Simulation summary

| crystal | case | functional | remark | E_f + Em (lowest formation energy, long-range migration barrier), q = +2 [eV] |
|---|---|---|---|---|
| V_O defect in amorphous In-Ga-Zn oxide, In/Ga/Zn = 2/1/3 | realization no. 5 of the 162-atom cell, electron chemical potential at the CBM, atomic reference ½O2 | DFT (r2SCAN) | a learned potential made the glass; not checked against measurements | 2.95 |